DFT results

When AgPdAs2O7 (C2) is calculated with DFT (r2SCAN), the mean combined spin moment of each Pd atom and the polarization it induces is 1 Bohr magnetons. When Sr2MnN3 (P-1) is calculated with DFT (r2SCAN), the mean combined spin moment of each Mn atom and the polarization it induces is 1.27 Bohr magnetons. When Sr3ZrV2O9 (C2) is calculated with r2SCAN+U, the mean combined spin moment of each V atom and the polarization it induces is 1 Bohr magnetons. When Fe2In2O7 (Fd-3m) is calculated with DFT (r2SCAN), the mean combined spin moment of each Fe atom and the polarization it induces is 3.97 Bohr magnetons.